First-principles data

Compound & Symmetry & Method & Formation energy [eV/atom] \\
\hline
monoclinic Ba₃PtZrSe₂S₄ & Cc & HSEsol & -1.86 \\
Ta3W2Sn & P4/nmm & r²SCAN+rVV10 & 0.00 \\
orthorhombic CeHfO₂N & Pna2₁ & DFT (r2SCAN) & -3.07 \\
rhombohedral SnH₆C₂P₂O₆ & R-3 & r²SCAN+rVV10 & -1.27 \\
orthorhombic MoNi₂₀Zn₂B₆ & Imm2 & DFT (r2SCAN) & -0.23 \\
Ba2BiRhO5 & Ima2 & r²SCAN+rVV10 & -1.99 \\
orthorhombic PbSi₂O₅ & Pnma & DFT (r2SCAN) & -2.58 \\
rhombohedral La₇AcZr₆N₁₄ & R-3 & DFT (r2SCAN) & -1.66 \\
cubic Ni₂Zn₃Si & Fd-3m & DFT (r2SCAN) & -0.33 \\
monoclinic KBa₈Cu₈P₈ & P2/m & r²SCAN+rVV10 & -0.83 \\
orthorhombic CaY₃MgInSe₈ & Pmc2₁ & r²SCAN+rVV10 & -1.82 \\
Ti2GeSi3 & C2 & DFT (r2SCAN) & -0.47 \\
ZrTiTaWN5 & R3m & DFT (r2SCAN) & -1.16 \\
hexagonal Y₅Pt₃ & P6₃/mcm & DFT (r2SCAN) & -1.05 \\
rhombohedral Ti₆Pt₇Ge₇ & R3 & DFT (r2SCAN) & -0.80 \\
tetragonal Pt₁₂Ge₅ & I4/m & DFT (r2SCAN) & -0.32 \\